[vdW-DF-C09] KRbS₅ (space group Cm), on the lattice of RbKSe5: conduction-band effective mass = 1.81 m0
[LDA] LuLiCl₄ (space group I4₁/a): conduction-band effective mass = 1.60 m0
[r2SCAN] Li₄OBr₂ (space group I4/mmm), -1% biaxial strain in the (110) plane: conduction-band effective mass = 0.46 m0
[AM05] TiHfPb₂O₆ (space group Fm3̄m): conduction-band effective mass = 0.78 m0
[PBEsol] scheelite-type lutetium vanadate, +2.4% uniaxial strain along [100], other dimensions held: conduction-band effective mass = 2.07 m0
[PBEsol] InS (space group Pnnm), +1.5% uniaxial strain along [100] (remark: doubtful: it relaxed to a cell whose proportions differ from the given one's by over 8%): conduction-band effective mass = 0.24 m0 [experiment: unstrained InS (orthorhombic, Pnnm): electron mass = 0.4 m_e]
[mBJ] RbCsI₂O₆ (space group Pm): conduction-band effective mass = 0.65 m0
[rev-vdW-DF2] InScTe₃ (space group Cmc2₁): conduction-band effective mass = 0.43 m0